| crystal | system | method | remark | passivation reaction energy (negative if exothermic) exchanging atoms with orthorhombic S8 and H2 molecules (Fermi level at mid-gap of In0.5Ga0.5As) [eV] | passivation energy ΔE_pass with H2S as precursor and 1/2 H2 as by-product (negative = exothermic), E_F at midgap of In0.5Ga0.5As [eV] |
|---|---|---|---|---|---|
| a Ga dangling bond (backed by two As and one O) with added SH near the interface of Al2O3 on cation-terminated In0.5Ga0.5As(001) | 0.3 Å into the In0.5Ga0.5As from interface 2, the lower cation-terminated (001) face of In0.5Ga0.5As against Al2O3 | HISS | one site in one model; the site was built around H, so may be tight; a lower structure may be missing; the passivant also bonds to other atoms; not checked against measurements | -0.84 | -0.34 |